Calculated properties

MgIn$_{2}$Po$_{4}$ in I-42m by r2SCAN+rVV10 → mean Bader charge (Mg) 1.54 e, mean Bader charge (In) 0.64 e, mean Bader charge (Po) -0.71 e
KB$_{6}$ in Pm-3m by DFT (r2SCAN) → mean Bader basin volume (K) 16.2 Å³, mean Bader basin volume (B) 9.7 Å³
La$_{4}$Pd$_{7}$Au in P-1 by DFT (r2SCAN) → states at the Fermi level 0.44 per eV per atom
Cu$_{3}$Ti$_{3}$NbO$_{12}$ in R-3 by DFT (r2SCAN) → electrons per atom (filled shells, O 2p) 4.9, band centre from the Fermi level (filled shells, O 2p) -3.45 eV
Sc6RuRh5 in Cmmm by DFT (r2SCAN) → unscreened plasma energy of free electrons 4.41 eV, least unscreened plasma energy over polarisations 4.28 eV, lowest plasmon 10.77 eV, plasmonic quality −ε1/ε2 at 633 nm 0.58, sunlight absorbed by an opaque piece 40 %, daylight through a 10 nm film 43 %
Mg2Ag7Sn2 in C2/m by DFT (r2SCAN) → states at the Fermi level per eV per atom of its element (Ag 4d) 0.040, states at the Fermi level per eV per atom of its element (Sn 5s) 0.055, states at the Fermi level per eV per atom of its element (Sn 5p) 0.53
KNa2PuI6 in R3 by r2SCAN+rVV10 → site moments (Pu) 4.93 μB
BaBiF$_{7}$ in P2$_{1}$/c by DFT (r2SCAN) → mean Bader basin volume (Ba) 23.4 Å³, mean Bader basin volume (Bi) 11.2 Å³, mean Bader basin volume (F) 14.8 Å³
CeNiSi in I4$_{1}$md by DFT (r2SCAN) → plasma frequency 1.96 eV, rms Fermi velocity 1.51 ×10⁵ m/s, resistivity times mean free path 23.1 ×10⁻¹⁶ Ω m², lowest plasma frequency 1.37 eV, highest plasma frequency 2.19 eV, resistivity times mean free path along best axis 18.5 ×10⁻¹⁶ Ω m²
FeRu3 in Pmmn by DFT (r2SCAN) → states at the Fermi level per eV per atom of its element (Fe 3d) 0.58, states at the Fermi level per eV per atom of its element (Ru 4d) 0.79
YNi$_{5}$Sb$_{3}$ in Cmcm by DFT (r2SCAN) → interband ε2 (3 eV) 12, interband ε2 (5 eV) 8.3
Cd$_{2}$UWO$_{8}$ in Cmmm by hybrid DFT (HSE06) → calculated least direct gap 3.48 eV, calculated band gap with spin-orbit coupling 3.15 eV, calculated least direct gap with spin-orbit coupling 3.25 eV